## 3C-SiC in F-43m, no. 216, O-vacancy pair (O_C–V_Si), 3C stacking, S = 1 center with charge 0, roughly C_3v-symmetric
HSE06 hybrid DFT results
remark: such values missed their lab check; not corrected for spin contamination
electron spin dipole-dipole part of the fine-structure parameter D: 2001 MHz
unsigned ZFS E value (electron spin dipolar term only): 0.00 MHz

## α-quartz SiO2 in P3221, no. 154, C-P pair (C_O–P_Si), Q = +1, S = 1, ~C1
HSE06 hybrid DFT results
remark: such values missed their lab check; not corrected for spin contamination
electron spin dipole-dipole part of the fine-structure parameter D: 24095 MHz
unsigned ZFS E value (electron spin dipolar term only): 264 MHz